DFT results

Formula & Symmetry & Case & Theory & Remark & Result \\
\hline
zinc-blende GaAs & F-43m & As on Ga's site next to B on Ga's site, charge 0, Cs symmetry, local vibrational mode: the 3rd highest of 3 & r2SCAN & - & harmonic vibrational wavenumber 479 1/cm; harmonic vibrational frequency (64-site supercell, single k-point) 473 1/cm; harmonic wavenumber ν̃ after ¹¹B → ¹⁰B isotope substitution of the defect boron atom 500 1/cm \\
clean Mo(110) & - & band of the rock of CH3 bonded to three Mo (the lower in wavenumber of 2 such; one mode per cell) at the reacting site after the step OMe* → O* + CH3* (earlier: OMe is adsorbed alone), supercell cross-section 1.1 nm² & PBEsol & such values missed their lab check in r2SCAN+rVV10; the product may have lower forms & ω_harm 475 1/cm \\
α-cristobalite SiO2(101) with 4.9 single silanols per nm² & - & band of the symmetric Si-C stretch of CH3 bonded to Si (mixed with the symmetric Si-O stretch of O bonded to two Si; one mode per cell) at the reacting site before the step O-SiMe3* + BCl3 → O-BCl2* + SiMe3Cl (earlier: SiMe3(NMe2) binds at O-H and loses NMe2 as HNMe2), 1.6 nm² cell & r2SCAN+rVV10 & such values missed their lab check in r2SCAN+rVV10; less sure, as it couples to atoms that were held & ω_harm 600 1/cm; harmonic frequency of the deuterated isotopologue (D replacing H) 545 1/cm \\
bare Ir(111) & - & band of the rock of CH3 bonded to N (the 2nd highest in wavenumber of 3 such; one mode per cell) at the reacting site before the step SiMe3* → SiMe2* + Me* (earlier: SiMe3(NMe2) dissociates at its bond to NMe2), 1.0 nm² cell & r2SCAN+rVV10 & such values missed their lab check in r2SCAN+rVV10 & ω_harm 1125 1/cm; harmonic frequency of the deuterated isotopologue (D replacing H) 920 1/cm \\
amorphous Al2O3 with 7.2 OH per nm² & - & band of the O-H stretch of hydrogen-bonded OH bonded to three Al (one mode per cell) at the reacting site before the step O-H* + HfCl4 → O-HfCl3* + HCl, 1.1 nm² cell & r2SCAN+rVV10 & such values missed their lab check in r2SCAN+rVV10; one small patch, and a learned potential made the glass; other bonds also changed, which the equation doesn't show & ω_harm 2180 1/cm; harmonic frequency of the deuterated isotopologue (D replacing H) 1607 1/cm \\
hydroxylated m-HfO2(-111) surface (OH coverage: 2.3 nm⁻² terminal, 2.3 nm⁻² bridging) & - & band of the bend of OH bonded to two Hf (the lower in wavenumber of 2 such; 2 modes per cell) at the reacting site after the step O-H* + MoOCl4 → O-MoOCl3* + HCl, supercell cross-section 1.3 nm² & r2SCAN+rVV10 & such values missed their lab check in r2SCAN+rVV10; other bonds also changed, which the equation doesn't show; the product may have lower forms; less sure, as it couples to atoms that were held & intensity-weighted ⟨ν̃_harm⟩ 683 1/cm; harmonic frequency of the deuterated isotopologue (D replacing H) 527 1/cm \\
(10-10) face of AlN whose topmost Al atoms each carry one NH2 and whose topmost N atoms each carry one H & - & band of the bend of NH bonded to Al and Hf (mixed with the Al-N stretch of NH2 bonded to Al; the lower in wavenumber of 2 such; one mode per cell) at the reacting site after the step N-H* + HfCl4 → N-HfCl3* + HCl, supercell cross-section 0.9 nm² & PBEsol & the product may have lower forms & ω_harm 806 1/cm \\
OH/Si(111) at 1 ML coverage (one OH atop each surface Si) & - & band of the torsion of OH bonded to Si (mixed with the Mo-Cl stretch of Cl bonded to Mo; the lower in wavenumber of 2 such; one mode per cell) at the reacting site after the step O-H* + MoO2Cl2 → O-MoO2Cl* + HCl, supercell cross-section 1.2 nm² & r2SCAN+rVV10 & an idealized termination; the product may have lower forms & ω_harm 446 1/cm \\
β-Si3N4(0001) with 6.0 OH and 6.0 NH per nm² & - & band of the umbrella of CH3 bonded to N (mixed with the antisymmetric deformation of CH3 bonded to N; 6 modes per cell) at the reacting site after the step O-H* + Hf(NMe2)4 → O-Hf(NMe2)3* + HNMe2, 1.5 nm² cell & rev-vdW-DF2 & such values missed their lab check in r2SCAN+rVV10; the product may have lower forms & intensity-weighted ⟨ν̃_harm⟩ 1412 1/cm \\
hydroxyl-covered monoclinic ZrO2(001) with 7.5 bridged OH groups per nm² & - & band of the Zr-O stretch of OH bonded to two Zr (mixed with the bend of OH bonded to two Zr; one mode per cell) at the reacting site after the step O-H* + MoO2Cl2 → O-MoO2Cl* + HCl, supercell cross-section 1.1 nm² & rev-vdW-DF2 & such values missed their lab check in r2SCAN+rVV10; the product may have lower forms; less sure, as it couples to atoms that were held & ω_harm 496 1/cm \\
gallium(III) nitride & - & complex of F at an interstitial site and a B-on-Ga substitution (F_i–B_Ga), charge -1, C3v symmetry, local vibrational mode: the highest of 7, shared by the defect's B and F & HSE06 at r2SCAN's lattice & - & harmonic vibrational wavenumber 1187 1/cm \\
clean Al(111) & - & band of the antisymmetric C-H stretch of CH3 bonded to N (4 modes per cell) at the reacting site after the step SiMe3* → SiMe2* + Me* (earlier: SiMe3(NMe2) dissociates at its bond to NMe2), supercell cross-section 1.1 nm² & r2SCAN+rVV10 & such values missed their lab check in r2SCAN+rVV10; the product may have lower forms & intensity-weighted ⟨ν̃_harm⟩ 3059 1/cm; anharmonic wavenumber estimated from a Morse potential 2925 1/cm; harmonic frequency of the deuterated isotopologue (D replacing H) 2267 1/cm \\
clean Rh(111) & - & band of the symmetric Rh-O stretch of OH bonded to three Rh (one mode per cell) at the reacting site after the step H2O → OH* + H* (H2O dissociates at a bond to H), supercell cross-section 1.0 nm² & rev-vdW-DF2 & such values missed their lab check in r2SCAN+rVV10; the product may have lower forms & ω_harm 411 1/cm \\
diamond-cubic Ge & Fd-3m & C on Ge's site next to N on Ge's site, at the measured lattice, charge -3, C1 symmetry, local vibrational mode: the highest of 5, mainly a stretch of C-N & RPBE & - & harmonic vibrational frequency (64-site supercell, single k-point) 1621 1/cm \\
clean Ru(0001) & - & loss peak (mostly the C-H stretch of CH3 bonded to N; the lower in wavenumber of 2 such) in the infrared difference spectrum (after less before, reacting groups only, field normal to the surface, 20 cm-1 line width) of the step SiMe3* → SiMe2* + Me* (earlier: SiMe3(NMe2) dissociates at its bond to NMe2), supercell cross-section 1.0 nm² & r2SCAN+rVV10 & such values missed their lab check in r2SCAN+rVV10; the product may have lower forms & ω_harm 2815 1/cm \\
cubic yttrium(III) oxide & - & complex of H at an interstitial site and a F-on-O substitution (H_i–F_O), charge 0, C1 symmetry, local vibrational mode: the highest of 3 & RPBE at r2SCAN's lattice & - & harmonic vibrational frequency (80-site supercell, single k-point) 1217 1/cm \\
calcium difluoride & Fm-3m & complex of H at an interstitial site and a La-on-Ca substitution (H_i–La_Ca), charge 0, C4v symmetry, local vibrational mode: the 2nd highest of 2, 2-fold degenerate & PBEsol at r2SCAN's lattice & - & harmonic vibrational wavenumber 915 1/cm \\
amorphous InGaZnO4 with 6.9 OH per nm² & - & band of the wag of SiH2 bonded to N and O (mixed with the scissor of SiH2 bonded to N and O; one mode per cell) at the reacting site before the step O-SiH2(NEt2)* + H2O → O-SiH2(OH)* + HNEt2 (earlier: SiH2(NEt2)2 binds at O-H and loses NEt2 as HNEt2), 1.2 nm² cell & r2SCAN+rVV10 & such values missed their lab check in r2SCAN+rVV10; one small patch, and a learned potential made the glass & ω_harm 960 1/cm; harmonic frequency of the deuterated isotopologue (D replacing H) 708 1/cm \\
zircon-type hafnium orthosilicate & - & complex of H at an interstitial site and a La-on-Hf substitution (H_i–La_Hf), charge 0, C1 symmetry, local vibrational mode: the 3rd highest of 4, in a phonon gap & r2SCAN & its lab check passed, but had no case like this & harmonic vibrational wavenumber 772 1/cm; harmonic vibrational frequency (96-site supercell, single k-point) 792 1/cm; harmonic wavenumber with deuterium substituted for the hydrogen atom of the defect 754 1/cm; ω_harm (¹⁶O→¹⁸O, one O at 0.99 Å from defect H) 760 1/cm \\
zircon (ZrSiO4) & - & complex of a P-on-Si substitution and an Al-on-Si substitution (PSi–AlSi), charge 0, Cs symmetry, local vibrational mode: the only one & PBEsol at r2SCAN's lattice & its lab check passed, but had no case like this; may lie within the host's longitudinal optical band & harmonic vibrational wavenumber 1107 1/cm \\